| Formula | Case | Functional | ⁶⁹Ga quadrupole coupling constant [MHz] | Voronoi spin population of the atom [electrons] |
|---|---|---|---|---|
| wurtzite GaN | pair made of cadmium at the gallium position and magnesium at the gallium position, charge 0, spin 1, about Cs symmetry, nucleus: Ga with 4 N at 1.90 to 1.95 Å, 3.98 Å from the atom with the most spin, mean of 2 alike | r2SCAN on HSE06 geometries | 13.3 | -0.004 |